Computed values

| Formula | Symmetry | Case | Functional | Theoretical band gap [eV] |
|---|---|---|---|---|
| monoclinic Mg2AgAu3Hg10 | Cm | using the Mg2AgAu3Zn10 cell parameters | DFT-HSE06 | 0.0 |